{"compound": "triclinic RuMnSc10", "space_group": "No. 2", "method": "DFT-r2SCAN", "remark": "doubtful: the average over energy may be far from the value at the Fermi level itself, and can even change the other way", "DOS near EF (about ±0.4 eV) [states/eV per atom]": 1.171}
{"compound": "orthorhombic Ni7Pd2Fe2Mn", "space_group": "No. 25", "system": "ε_biax = +3% in the (001) plane", "method": "vdW-DF", "magnetization M [μB/atom]": 1.20}
{"compound": "L12 CuAu3", "system": "ε_biax = +2% in the (111) plane", "method": "DFT-PBEsol", "remark": "doubtful", "DOS near EF (about ±0.2 eV) [states/eV per atom]": 0.302, "mean carrier speed at the Fermi energy [10⁵ m/s]": 8.796, "E_strain [meV atom⁻¹]": 5.602}
{"compound": "orthorhombic C8O4Te2", "space_group": "No. 58", "system": "ε_biax = +2% in the (001) plane", "method": "mBJ", "calculated minimum direct band gap [eV]": 1.728}